Computed values

r2SCAN molecular dynamics predicts that one impact of a neutral 25 eV Ar atom on reconstructed bare β-Si3N4(0001) (impinging along the normal 0.1 Å from the top atom (N), path 0.10 Å from N at the top and 1.47 Å from Si sunk 0.6 Å below the top, 0 K substrate, depth positive below the host's top atom, negative above) (remark: one trajectory, not a mean) has a substrate kinetic energy E_k at 1.2 fs of 0.00 eV, a substrate kinetic energy E_k at 7.1 fs of 0.00 eV, a substrate kinetic energy E_k at 13.1 fs of 0.09 eV, a substrate kinetic energy E_k at 19.7 fs of 2.29 eV, a substrate kinetic energy E_k at 23 fs of 5.61 eV and a substrate kinetic energy E_k at 31.3 fs of 13.27 eV. r2SCAN molecular dynamics gives one impact of a neutral 25 eV Ar atom on partially Br-substituted H–Si(111), one H per top Si atom before 5.2 H→Br exchanges per nm² (perpendicular incidence, path 0.73 Å from Br lying 2.2 Å above the top and 0.72 Å from Si lying at the top itself, slab temperature 0 K, depths referenced to the highest host atom, positive downward) (remark: one trajectory, not a mean) a substrate kinetic energy E_k at 139.9 fs of 3.95 eV and a substrate kinetic energy E_k at 474.3 fs of 3.87 eV. r2SCAN molecular dynamics predicts that one impact of a neutral 50 eV Ar atom on fluorinated monoclinic HfO2(-111) surface with 18.3 F atoms per nm² (incident along the surface normal, path 1.88 Å from F at 1.8 Å above the top and 1.18 Å from F at 1.2 Å above the top, substrate at 0 K, depths relative to the highest host atom, positive downward) (remark: one trajectory, not a mean) has a substrate kinetic energy E_k at 0.8 fs of 0.00 eV, a substrate kinetic energy E_k at 5 fs of 0.00 eV, a substrate kinetic energy E_k at 9.2 fs of 0.01 eV, a substrate kinetic energy E_k at 13.5 fs of 0.40 eV, a substrate kinetic energy E_k at 18.3 fs of 4.88 eV and a substrate kinetic energy E_k at 23.7 fs of 13.90 eV.